formula; symmetry; functional; mean Bader effective charge QB of Sr [e]; mean Bader effective charge QB of Ni [e]; mean Bader effective charge QB of N [e]
SrNiN; P4/mmm; r²SCAN; 1.42; 0.04; -1.46